First-principles data

| Crystal | Space group | System | Theory | Remark | Result |
|---|---|---|---|---|---|
| MoNbSi | P-62m, no. 189 | (10-10)-oriented surface, thickness t = 11.9 Å | r2SCAN+SOC | - | electronic DOS in a window of about ±0.2 eV centered on the Fermi energy 0.547 states/eV per atom |
| NiO2 | P63mc, no. 186 | - | r2SCAN+D3(BJ) | - | electron effective mass 0.85 m_0 |
| AlTi2N | R3m, no. 160 | neutral Al interstitial (Al_i), periodic cell with 28 atoms | optB88-vdW | doubtful: the cell, or its vacuum, may be too small for this result | electronic DOS in a window of about ±0.4 eV centered on the Fermi energy 0.407 states/eV per atom |
| RuMoHf2 | P4/mmm, no. 123 | - | PET-OMat-S (machine-learned potential) | - | elastic stiffness constant C44 60.93 GPa; ν (Hill average) 0.337; polycrystalline longitudinal sound velocity 4.481 km/s; transverse sound velocity vt of the polycrystalline aggregate 2.220 km/s; θD^el 285.0 K |
| Ga12FeMn | Amm2, no. 38 | neutral Ga vacancy (V_Ga) (next to 1 Fe, 9 Ga and 1 Mn), 28-atom host supercell, chemical potentials taken from the elemental phases | PBEsol | doubtful: a label or description may not fit the structure that was computed | energy of formation -0.15 eV |
| GaCrF4 | C2/c, no. 15 | Zn-on-Ga substitution (Zn_Ga), 1 in every 6 substituted | r2SCAN | - | total spin moment per cell 19 Bohr magnetons; maximum local spin moment 2.846 Bohr magnetons |
| ordered YSc2.5In0.5N4 | C2/m, no. 12 | neutral Sc vacancy (V_Sc) (site 3 of 3), periodic cell with 32 atoms | r2SCAN | - | mean radial shift ⟨Δr⟩ of the defect's first neighbours (negative if inward) 0.175 Å; largest host-atom relaxation distance 0.210 Å |
| Nb2Mo3 | R-3m | (0001) surface, 9.2 Å film | rMS-RPBEl | doubtful: it includes the strain energy of another functional's geometry | specific surface energy 3.38 J/m² |
| RbCd4P2As | R-3m | neutral H interstitial, 32-atom cell, from the pure elements | PET-OMat-S (machine-learned potential) | - | energy of formation 0.56 eV |
| ordered HgSe0.5Te0.5 | I-42d, no. 122 | (110)-oriented surface, thickness t = 6.7 Å | PBEsol | - | specific surface energy 0.22 J/m² |
| Zn3Se2Te | Cc | - | r2SCAN+D4 | - | atomic volume 24.3 Å³/atom |
| stannite Cu2ZnGeSe4 | I-42m | Ga substituting for Ge, 1 in 4 | r2SCAN | - | lattice parameter a 5.567 Å; unit-cell parameter c 11.22 Å; average distance from the dopant site to its 4 nearest neighbors 2.419 Å; ΔV_atom/V_atom -0.169 % |
| TiCuNiAl | F-43m | - | MS-B86bl | - | electronic DOS in a window of about ±0.4 eV centered on the Fermi energy 0.505 states/eV per atom |
| ScYO3 | R-3, no. 148 | (10-11)-oriented surface, thickness t = 13.6 Å | PBEsol | - | specific surface energy 1.72 J/m² |
| NbSiSb | P4/nmm, no. 129 | (101)-oriented surface, thickness t = 13.3 Å | HSE06 | - | calculated bandgap energy 0.00 eV |
| V | Im-3m | As substituting for V, 1 in 32 | r2SCAN | - | electronic DOS in a window of about ±0.4 eV centered on the Fermi energy 1.464 states/eV per atom |
| Zn2Rh4Sr3 | C2/m, no. 12 | - | rev-vdW-DF2 | doubtful: it includes the strain energy of another functional's geometry | E_f -0.34 eV atom⁻¹ |
| Zr3NbC2N2 | R-3m | (11-20) surface, 4.8 Å film | HSE06 | - | calculated bandgap energy 0.00 eV |
| LaVO4 | P21/c | P substituting for O (site 2 of 4), 1 in 16 | PBEsol | - | total spin moment per cell 1 Bohr magnetons; maximum local spin moment 0.303 Bohr magnetons |
| Ca8Sr4Ba | C2/m, no. 12 | (110)-oriented surface, thickness t = 10.3 Å | r2SCAN+SOC | - | work function Φ 2.66 eV |
| Mo3V3Si2 | R32, no. 155 | (10-10)-oriented surface, thickness t = 3.9 Å | r2SCAN | - | specific surface energy 2.83 J/m² |
| Rh3Cr2 | I4/mmm, no. 139 | neutral interstitial He atom (He_i), Cr-rich limit, 25-atom supercell | r2SCAN | - | energy of formation 4.34 eV |
| InIr2W | P4/mmm, no. 123 | - | PBEsol | - | softest optical mode frequency at q = 0 (negative if unstable) 99.11 1/cm |
| Ta2Zn3O8 | C2/c, no. 15 | Co-on-Ta substitution (Co_Ta), 1 in every 4 substituted | PBEsol | - | total spin moment per cell 2 Bohr magnetons; maximum local spin moment 1.119 Bohr magnetons |